Computed values

Q: What does HSE06 hybrid DFT give for the point defect Crᵢ in zinc-blende BN (chemical potentials referenced to the elemental phases) (remark: a lower state may be missing; a hybrid suits this metal reservoir poorly; not checked against measurements)?
A: The formation energy with Fermi level in mid gap is 13.30 eV, the most stable charge with Fermi level in mid gap is 1 e, the formation energy with Fermi level at valence band top (charge +3) is 8.84 eV, the formation energy with Fermi level at valence band top (charge +2) is 8.95 eV, the formation energy with Fermi level at valence band top (charge +1) is 10.41 eV and the formation energy with Fermi level at valence band top (charge 0) is 13.40 eV.

Q: What does LC-ωPBE-D3(BJ)/SMD//B3LYP-D4 with no outer waters give for the aqueous conversion of [RuF2(OH)2(H2O)2] (octahedral, triplet) to [RuF2(OH)2(H2O)2] (octahedral, singlet) (remark: not checked against measurements)?
A: The standard Gibbs energy change at 25 °C is 54.1 kJ/mol.

Q: What does HSE06-D3(BJ)//r2SCAN+rVV10 give for the reaction Co(CO)3(NO) → Co(CO)2(NO)* + CO on amorphous Si₃N₄ film surface with NH₂ and NH site densities of 4.3 and 4.3 nm⁻², respectively (lateral cell area: 1.16 nm²) (remark: r2SCAN+rVV10 missed its lab check on barriers; its edge-sharing tetrahedra may be unusually reactive; its electronic state is in doubt; one patch of a glass that a learned potential made; the adsorbed and transition states count from slightly different forms of the surface; the slab has a lower form)?
A: The activation barrier (from the adsorbed state) is 0.99 eV.

Task: estimate the LAK on r2SCAN geometries result for a Zn atom (neighbours O at 1.84, 1.87 and 1.94 Å; nearest metal Ga at 2.71 Å; 2.36 Å from the defect) at an O vacancy (charge +2; the missing O was bonded to 1 In, 1 Ga and 1 Zn; nearest metals In at 2.3 Å, Zn at 2.4 Å, Ga at 2.7 Å, Zn at 2.9 Å and Zn at 3.5 Å) in amorphous InGaZnO4 of low density (4.75 g/cm³) (remark: such values missed their lab check; a learned potential made the glass; includes a lasting rearrangement of the glass).
Answer: quadrupole coupling C_Q of ⁶⁷Zn 51.0 MHz and field-gradient asymmetry η 0.48

Q: What does r2SCAN on PBEsol geometries give for antisite disorder in NbSi2 (space group P6222) (long-range order parameter 0.76, where 1 is ordered and 0 random)?
A: The density of states at the Fermi level is 0.34 states/(eV atom) and the energy above the perfect crystal is 0.251 eV/atom.

Q: What does GGA-PBEsol give for the band of the rock of CH3 bonded to C (mixed with the rock of CH2 bonded to C and N; the 3rd highest in wavenumber of 3 such; one mode per cell) at the reacting site after the step O-H* + Hf(NEtMe)4 → O-Hf(NEtMe)3* + HNEtMe on Ge(100)-2×1 saturated with one OH and one H per dimer (OH groups aligned on one side of the row) (lateral cell size 1.3 nm²) (remark: not checked against measurements; the product may have lower forms; rough, from few k-points)?
A: The infrared intensity (per cell, summed over both in-plane directions) is 2.4 km/mol.

Q: What does HSE06-D3(BJ)//r2SCAN+rVV10 give for the reaction Zn* + 2 F* + H2(g) → Zn vacancy + ZnHF(g) + HF(g) at a top Zn atom (originally bonded to 4 F and 1 O) on fluorinated (101̄0)-oriented wurtzite ZnO, fluorine areal density 11.9×10¹⁴ cm⁻² (lateral cell area of 1.34 nm²) (remark: r2SCAN+rVV10 missed its lab check on which materials etch; the surface is metastable, as it has a lower form)?
A: The overall reaction energy per atom removed is 2.74 eV.

Task: estimate the RPBE//r2SCAN+rVV10 result for the reaction BCl3(g) + H* → BCl2* + HCl(g) (exchange with a surface group; the two bonds swap partners) at a surface Si atom on Si(110) surface with H termination (1.25 nm² slab cell) (remark: not checked against measurements).
Answer: activation barrier (from the adsorbed state) 2.20 eV, transition-state energy (relative to the separated reactants) 2.34 eV, reverse barrier (from the adsorbed products) 1.16 eV and overall barrier (largest rise from any state to a later one, desorption included) 2.34 eV

Q: What does RPBE//rev-vdW-DF2 give for cyclo[C(CH2CH3)CH2CHCHCHCH] adsorbed on Ru(10-15) (remark: the same calculation in rev-vdW-DF2 missed its lab check)?
A: The formation energy (against CH4(g) and H2(g)) is 7.62 eV.

Task: estimate the HSE06 on r2SCAN geometries result for an H on metal at an O vacancy holding two H (charge 0) in amorphous In-Ga-Zn oxide (In:Ga:Zn = 2:3:1) (remark: such values missed their lab check, which had only other elements; a learned potential made the glass).
Answer: size of the quadrupole coupling C_Q of ²H (mean over 4 sites) 0.078 MHz, size of the quadrupole coupling C_Q of ²H (lowest of 4 sites) 0.064 MHz, size of the quadrupole coupling C_Q of ²H (highest of 4 sites) 0.093 MHz and scatter (1σ) of the size of the quadrupole coupling C_Q of ²H (over 4 sites) 0.013 MHz

Q: What does r2SCAN+rVV10 give for the band of the skeletal bend at CH bonded to two C (mixed with the C-C stretch of CH bonded to two C; skeletal bend at C bonded to two C and Si; the highest in wavenumber of 3 such; one mode per cell) at the reacting site after the step O-H* + SiPh(OMe)3 → O-SiPh(OMe)2* + MeOH on amorphous SiO2 with 4.1 OH per nm² (1.5 nm² cell) (remark: one small patch, and a learned potential made the glass; the product may have lower forms)?
A: The share of the named motion in the band is 46 %.

Q: What does transition-state theory on ωB97M-V//r2SCAN+rVV10 with a CCSD(T) cluster correction give for the reaction PH3(g) + H* → PH2* + H2(g) (exchange with a surface group; the two bonds swap partners) at a surface Ge atom next to Si on (2×1) phase of H-covered Si(001) (2.36 nm² slab cell) (remark: not checked against measurements)?
A: The log10 of the rate of crossing the barrier in s⁻¹ (from the gas at 1 Torr, per free site, 400 °C) is -14.1, the log10 of the rate of crossing the barrier in s⁻¹ (from the gas at 1 Torr, per free site, 600 °C) is -10.0, the log10 of the rate of crossing the barrier in s⁻¹ (from the gas at 1 Torr, per free site, 800 °C) is -7.5, the log10 of the rate of crossing the barrier in s⁻¹ (from the gas at 1 Torr, per free site, 1000 °C) is -5.7, the log10 of the rate constant of crossing the barrier in s⁻¹ (from the adsorbed state, 400 °C) is -6.4 and the log10 of the rate constant of crossing the barrier in s⁻¹ (from the adsorbed state, 600 °C) is -2.1.